Calculated properties

formula & symmetry & method & average volume per atom [Å^3/atom] \\
\hline
La3CuNi & Cmcm & DFT (r2SCAN) & 26.5 \\